Computed values

According to ensemble Monte Carlo (on r2SCAN's valleys corrected by HSE06), ZnSiSe₃ [Cm] (bands: hse06, direction: fastest, kelvin: 300, field: 100, length: 50) (remark: with couplings borrowed from higher states, still rising where the simulation ends) has a maximum drift velocity of electrons of 1.60 10⁷ cm/s.

According to GGA-PBEsol, TiV3O [P4/nmm] (compare: mixture) has a volume in PBEsol of 11.58 Å³ per atom, a formation energy in PBEsol of -1.079 eV per atom and a largest moment on an atom in PBEsol of 0.00 μB.